CuSO3 (C2/m) was studied in r²SCAN+D3(BJ), where its maximum local spin moment equals 0.613 μB.
An Ag substitutional on In (Ag_In) in wolframite InNbO4 (Ag doping level: 25%) was studied in DD-RSH-CAM, where its maximum local spin moment equals 0.944 μB.
Within HSE12, a (010) slab of CuHgO2 (C2/m) (7.5 Å slab) is found to have a maximum local spin moment of 0.718 μB.
A neutral P vacancy (V_P) (site 2 of 5) in ordered AlP0.875As0.125 (Amm2) (32 atoms per supercell) was studied in LDA, where its maximum local spin moment equals 0.054 μB.
Within HSE06, a (100) thin film of AgNiO2 (around 10 Å in thickness, indices relative to the ordered structure's axes) is found to have a maximum local spin moment of 0.897 μB.
Within BEEF-vdW, CuV2F12 (P-1) is found to have a maximum local spin moment of 0.721 μB.
Within HSE06, a (100) slab of CaFeSn3 (I4mm) (9.4 Å slab) (remark: doubtful: the cells may differ in a second way, such as a distortion that only some of them made, so their differences needn't come from the stated change) is found to have a maximum local spin moment of 2.842 μB.
A (010) slab of InMnF3 (Ama2) (13.5 Å slab) was studied in HISS (remark: not the ground state), where its maximum local spin moment equals 4.328 μB.